Calculated properties

Compound, Space group, Case, Functional, Volume [Å³/atom]
ZnAl, Cm, +0.5% biaxial strain in the (001) plane, PBE, 16
rhombohedral Sc4InN5 (scandium indium nitride), "R-3m, rhombohedral", (0001) in-plane biaxial strain of +3%, PET-MAD-S 1.6 (machine-learned potential), 12
orthorhombic Ta-W compound Ta2W, "Fmmm, orthorhombic", -0.75% [100] uniaxial strain, PBEsol, 17
orthorhombic Br2 Cs3 O2 Rb3, "Fmmm, orthorhombic", (001) in-plane biaxial strain of +1.5%, SevenNet-l3i5 (machine-learned potential), 39
trigonal Bi3 Ca2 Mg4 Sb1, "P3m1, trigonal", -, PBEsol, 29
rhombohedral Hg1 N2 Si1, "R-3m, rhombohedral", external pressure of 2.5 GPa, PBE, 11
D03 Fe3Al, -, -, LDA, 11
HfZrO4, Pc, at 7.5 GPa, PBEsol, 11